Compound  Space group  Case  Method  Remark  Result
monoclinic hafnium(IV) oxide  P21/c, #14  pair made of S substituting for O and Si substituting for Hf, charge -1, spin 1/2, on the O site with 4 Hf at a mean 2.20 Å, about C1 symmetry, nucleus: S with 1 Si at 2.26 Å and 3 Hf at 2.46 to 2.50 Å, part of the defect, 2.26 Å from the atom with the most spin  PBEsol on HSE06 geometries  this charge is never the stable one; the isotropic part lacks core polarization  isotropic ³³S hyperfine constant 101 MHz; anisotropic ³³S hyperfine parameter b (A∥ = a + 2b) 4.79 MHz
orthorhombic IrSi (iridium monosilicide)  Pnma, #62  K substituting for Si, chemical-potential range limited by precipitation of the pure elements or by vacancies forming spontaneously, without other compounds as competing phases  PBEsol on r2SCAN geometries  not checked against measurements; may not be converged with the cell's size  dissolution energy of K from bulk K (Ir-rich) 4.75 eV; dissolution energy of K from bulk K (Si-rich) 6.20 eV
homogeneous gas-phase protolytic reaction between WBr5 and PH3 producing W(PH2)Br4 and HBr  -  -  r2SCAN-D4//ωB97X-D3(BJ)  the same calculation in ωB97M-V missed its lab check on activation energies; strong spin-orbit coupling is left out  activation enthalpy ΔH‡ at 298 K for the doublet pathway from isolated reactants 59.1 kJ/mol
CuAu-ordered GaAlAs2  P-4m2, #115  Re substituting for Ga, ordered alloy, elemental reference states for all atomic chemical potentials  r2SCAN with HSE06 band edges  not checked against measurements  defect formation energy at mid-gap 3.45 eV; lowest-formation-energy charge state at midgap 0.00 e
otherwise hydrogen-terminated diamond(110)  -  reaction NH3(g) → NH2* + H* (dissociative adsorption) at two bonded surface atoms (bare C and bare C), 1.07 nm² slab cell  r2SCAN+rVV10  this method missed its lab check on barriers  Ea (relative to the adsorbed state) 1.20 eV; transition-state energy relative to the separated reactants 0.95 eV; backward reaction barrier 2.92 eV
gas-phase dissociative ionization e⁻ + InCl2(hfac) → InCl2⁺ + hfac + 2 e⁻  -  hfac: hexafluoroacetylacetonato  r2SCAN-D4//ωB97X-D3(BJ)  not checked against measurements  thermodynamic energy threshold E_thr at 0 K 11.92 eV
orthorhombic P (elemental phosphorus)  Cmce, #64  A17 type, a < c < b, [001] tensile loading with all other stress components relaxed  r2SCAN+rVV10  -  bond length d of the most stretched P–P pair at a tensile strain of 27.5% 2.345 Å; bond length d of the most stretched P–P pair at a tensile strain of 30% 2.362 Å; bond length d of the most stretched P–P pair at a tensile strain of 32.5% 2.378 Å
amorphous HfO2 and amorphous SiO2 between TiN(001) electrodes with 1.7 more O per nm²  -  N vacancy (in the electrode's outer plane against the amorphous HfO2; nearest its centre are Ti at 2.1 Å, Ti at 2.2 Å and Ti at 2.2 Å) in a stack  PBEsol on r2SCAN geometries  atoms' shifts narrowly missed their lab check; one small model of the interface; the stack has a lower, rebuilt form  defect-induced initial-state Ti 2p CLS of a single atom at 2.1 Å from the centre of the defect -0.13 eV; defect-induced Ti 2p core-level binding energy shift (initial-state approximation, single atom at 2.2 Å from the defect centre, lower-valued of 2 groups there) -0.30 eV; defect-induced initial-state Ti 2p binding-energy shift averaged over 2 atoms 2.2 Å from the defect center (higher-valued of 2 site types at that distance) -0.23 eV; defect-induced initial-state Ti 2p CLS of a single atom at 2.3 Å from the centre of the defect -0.26 eV; defect-induced initial-state O 1s CLS of a single atom at 2.8 Å from the centre of the defect 0.15 eV; defect-induced initial-state N 1s binding-energy shift averaged over 3 atoms 2.9 Å from the defect center (lower-valued of 2 site types at that distance) 0.02 eV
amorphous 2:1:3 indium-gallium-zinc oxide  -  Zn atom (bonded to 4 O; 2.22 Å from the defect) at interstitial H (charge +1; as a hydroxyl; nearest metals Zn at 2.2 Å, Zn at 2.4 Å, Zn at 2.4 Å, Zn at 2.5 Å and Zn at 3.2 Å)  DFT (r2SCAN)  such values missed their lab check; a learned potential made the glass; includes a lasting rearrangement of the glass  zinc-67 quadrupolar coupling C_Q 32.6 MHz; EFG asymmetry parameter η 0.44
reaction TaH(Cp)* → TaH* + (Cp)* on N-terminated ε-TaN(10-11)  -  -  harmonic transition-state theory on rev-vdW-DF2  this method missed its lab check on barriers; a much lower path may exist; only an estimate, as no saddle converged  log10 k_fwd (s⁻¹) at 200 °C -9.9; log10 k_fwd (s⁻¹) at 300 °C -5.9; log10 k_fwd (s⁻¹) at 400 °C -3.0; log10(k_rev/s⁻¹) at 300 °C, per site at unit coverages 3.7
non-polar orthorhombic (Pbcn) HfO2 with N on 1.56% of the anion sites and H on 1.56% of the anion sites  -  relaxed lattice, Hf32O62NH simulation cell  r2SCAN+rVV10  not checked against measurements  min(apc, bpc, cpc) 4.909 Å; intermediate pseudocubic lattice parameter 5.204 Å; maximum pseudocubic lattice parameter 5.705 Å
Re segregated at the Σ5 (310)[001] symmetric tilt grain boundary in fcc Cu  -  A = 0.81 nm² per solute  RPBE  only its sign in r2SCAN was checked against measurements  effect of solute on work of separation, per solute atom, Rice-Wang (positive = cohesion-enhancing, negative = embrittling), without solute rearrangement to other surface sites 1.26 eV
amorphous In-Ga-Zn oxide (In:Ga:Zn = 4:1:1)  -  12 Zn atoms, defect-free, quenched sample 7  r2SCAN with semicore states  such values missed their lab check; a learned potential made the glass  mean absolute ⁶⁷Zn quadrupolar coupling constant C_Q over all sites 22.7 MHz; mean absolute value of C_Q (e²qQ/h) for ⁶⁷Zn in the 8 ZnO4 polyhedra 21.9 MHz; mean absolute value of C_Q (e²qQ/h) for ⁶⁷Zn in the 3 ZnO5 polyhedra 16.2 MHz
bixbyite diindium trioxide  -  pair made of Hf substituting for In and a F interstitial, charge +1, spin 1/2, on the In site with 6 O at a mean 2.19 Å, about C1 symmetry, nucleus: In with 6 O at 2.09 to 2.23 Å, 2.13 Å from the atom with the most spin  PBEsol on HSE06 geometries  a lower, rearranged state exists  indium-115 quadrupole coupling constant eQV_zz/h 129 MHz; spin-up minus spin-down electron count in the atom's Voronoi cell -0.004 electrons
NiCl2(10-14) carrying one additional NiCl2 formula unit  -  reaction Ni* + Cl* + H2(g) → NiH* + HCl(g) at the added Ni atom (originally bonded to 4 Cl), lateral cell area of 1.44 nm²  r2SCAN+rVV10  not checked against measurements; another spin state is close in energy  ligand uptake energy (negative = exothermic) 1.38 eV
Q³ α-cristobalite SiO2(101) surface (4.9 SiOH nm⁻²)  -  band of the bend of OH bonded to Ta (one mode per cell) at the reacting site after the step Ta-O-H* + HfCl4 → Ta-O-HfCl3* + HCl (earlier: TaCl5 binds at O-H and loses Cl as HCl, then H2O replaces the grafted group's Cl with OH, releasing HCl (four times)), lateral cell size 1.6 nm²  DFT (PBEsol)  not checked against measurements; the product may have lower forms  infrared intensity I⊥ (per cell, field perpendicular to the surface plane) 20 km/mol
clean GaP(001)-2×4 reconstruction with mixed dimers  -  reaction H2S(g) → SH* + H* (dissociative adsorption; SH goes to the Ga atom and H to the P atom) at the two atoms of one dimer (bare Ga and bare P), periodic cell with a 2.36 nm² cross section  r2SCAN+rVV10  charges from the smooth valence density  total Bader charge of the atoms that came from the gas, at the transition state -0.15 e; Bader charge summed over the atoms from the gas phase, adsorbed products -0.90 e
interstitial H near the interface of Al2O3 on Ge(001)  -  1.8 Å into the amorphous Al2O3 from interface 1, the upper (001) face of Ge against Al2O3, bonded to 1 O at charge +1, bonded to 1 O at charge -1  DFT (r2SCAN)  one site in one model; one charge is only metastable; the H stays a proton, with its electrons on the stack's own atoms; the same calculation in HSE06 missed its lab check  thermodynamic transition level ε(+1/-1) relative to the Ge valence band maximum 0.34 eV
gas-phase ion-pair formation e⁻ + Nb(SiMe3)F4 → NbF4⁻ + SiMe3⁺ + e⁻  -  -  PBE0-D3(BJ)//ωB97X-D3(BJ)  not checked against measurements  thermodynamic energy threshold E_thr at 0 K 6.82 eV
amorphous 5:1:3 indium-gallium-zinc oxide  -  O atom (bonded to 4 In; 3.51 Å from the defect) at an O vacancy holding one H (charge +1; as H on metal; the missing O was bonded to 4 In; nearest metals In at 2.0 Å, In at 2.0 Å, In at 2.3 Å, In at 3.6 Å and In at 3.6 Å)  HSE06 on r2SCAN geometries  such values missed their lab check; a learned potential made the glass  ¹⁷O NMR quadrupolar coupling parameter C_Q 4.35 MHz
HfZrO4 (hafnium zirconate)  Pc, #7  Sr substituting for Hf, polar orthorhombic phase, Hf and Zr in alternate (001) planes, charge -1, spin 1/2, about C1 symmetry, nucleus: Hf with 7 O at 2.03 to 2.26 Å, 2.08 Å from the atom with the most spin  r2SCAN on HSE06 geometries  this charge is never the stable one; the isotropic part lacks core polarization  ¹⁷⁷Hf Fermi contact hyperfine interaction -22.8 MHz; ¹⁷⁷Hf dipolar HFC A_dip (A∥ = A_iso + 2A_dip) -0.79 MHz
gaseous Co(CO)(NO)(NMe3)  -  name: carbonyl(nitrosyl)(trimethylamine)cobalt  binary-encounter-Bethe (BEB) theory on Hartree-Fock orbitals with an ωB97M-V threshold  not checked against measurements; its ionization threshold is unsure; spin-contaminated  total ionization cross section at an incident electron energy of 50 eV 15.3 Å²; total ionization cross section at an incident electron energy of 70 eV 17.3 Å²; total ionization cross section at an incident electron energy of 100 eV 17.8 Å²; total ionization cross section at an incident electron energy of 200 eV 15.5 Å²; total ionization cross section at an incident electron energy of 500 eV 9.83 Å²; total ionization cross section at an incident electron energy of 1000 eV 6.18 Å²
wurtzite aluminium nitride  -  pair made of Y substituting for Al and a missing Al atom, charge 0, spin 3/2, about Cs symmetry, nucleus: N with 2 Al at 1.82 Å and 1 Y at 2.16 Å, 3.29 Å from the atom with the most spin  r2SCAN on HSE06 geometries  in a test radical the isotropic part was over 25% off the all-electron value  ¹⁴N Fermi contact hyperfine constant 14.7 MHz; ¹⁴N dipolar HFCC A_dip (A∥ = A_iso + 2A_dip) 11.2 MHz
reaction AlI3* → AlI2* + I* on Al-terminated θ-CuAl2(001) precovered with 1.1 iPr-amd per nm²  -  1.83 nm² cell, iPr-amd: N,N'-diisopropylacetamidinate  RPBE//rev-vdW-DF2  the surface itself rearranges; the layer rearranges into a higher form than its reference, and a lower one may exist; the clean surface's value is doubtful; the clean surface's cell may differ in width  ΔΔE_TS (covered − clean, each vs. gas phase) 0.37 eV
gas-phase ligand-exchange reaction Ir(CH3)F5 + Al(CH3)3 → Ir(CH3)2F4 + Al(CH3)2F  -  -  ωB97M-V//ωB97X-D3(BJ)  not checked against measurements; strong spin-orbit coupling is left out  reaction enthalpy ΔHr (298 K) -302.1 kJ/mol; ΔG_rxn (100 °C, 1 bar) -301.8 kJ/mol; ΔG_rxn (200 °C, 1 bar) -302.3 kJ/mol; ΔG_rxn (300 °C, 1 bar) -302.9 kJ/mol; ΔG_rxn (400 °C, 1 bar) -303.6 kJ/mol
amorphous In-Ga oxide (In:Ga = 1:1)  -  O atom (bonded to 2 In and 1 Ga at 1.88 to 2.18 Å), defect-free, quenched sample 6  r2SCAN with semicore states  such values missed their lab check; a learned potential made the glass  ¹⁷O NMR quadrupolar coupling parameter C_Q 2.74 MHz
elementary step Rh(acac)3* → Rh(CH3C(O)CHC(CH2)O)(acac)2* + H* on Rh(211) with 0.6 CH3 nm⁻² preadsorbed  -  1.78 nm² cell, acac: acetylacetonate  optB88-vdW//rev-vdW-DF2  the same calculation in rev-vdW-DF2 missed its lab check on clean surfaces' barriers  activation energy from the adsorbed reactant 0.64 eV; ΔΔE_TS (covered − clean, each vs. gas phase) 0.02 eV
β-Si3N4(10-10) terminated with 4.5 NH2 and 4.5 NH per nm², at an adsorbed HF coverage of 6.0 per nm²  -  removal of one surface atom as NH3(g), lateral cell area of 1.32 nm²  RPBE//r2SCAN+rVV10  not checked against measurements; an upper bound  energy cost of removal at the easiest site found, with any ligands abstracted from the surface 0.20 eV
wurtzite CdS (P63mc) with Br on 1.39% of the S sites (2.8×10²⁰ cm⁻³)  -  periodic array of neutral dopants, at the undoped r2SCAN+rVV10 lattice, no spin-orbit coupling  LAK on r2SCAN geometries  not checked against measurements  Ω_cell × rms electron–dopant matrix element Mkk′ for k and k′ 0.31 Å⁻¹ apart at 0.46 eV from the band edge 150 eV Å³
insertion channel of the gas-phase GeH2 + SiH(CH3)3 reaction leading to CH3GeH2SiH(CH3)CH3  -  -  ωB97X-D3(BJ)  -  Δ‡S at 298 K and 1 bar (singlet PES, referenced to separated reactants) -159.2 J/(mol K); zero-point energy correction to the activation enthalpy from separated reactants (singlet pathway) 11.7 kJ/mol
aqueous Si–O bond cleavage by H2O, assisted by NH3, in the low-k organosilicate model cluster Si(CH3)2(OH)-OSi(OH)3  -  with 3 extra explicit water molecules and 1 M etchant, via an associative route  r2SCAN-D4/SMD//B3LYP-D4  this method missed its lab check  relative Gibbs energy of the pre-reactive complex (25 °C, separated reactants as zero) -5.8 kJ/mol; ΔG of the adduct intermediate with respect to the separate reactants at 25 °C 59.4 kJ/mol; Gibbs energy at 25 °C of the second transition state, where the silicon–oxygen bond breaks, referenced to infinitely separated reactants 81.1 kJ/mol; G(product complex) − G(separated reactants) at 25 °C 13.8 kJ/mol
the gas-phase ion-pair formation e⁻ + Pt(NH2)(acac) → Pt(NH2)⁺ + acac⁻ + e⁻  -  acac: acetylacetonato  PBE0-D3(BJ)//ωB97X-D3(BJ)  not checked against measurements  thermodynamic energy threshold E_thr at 0 K 9.22 eV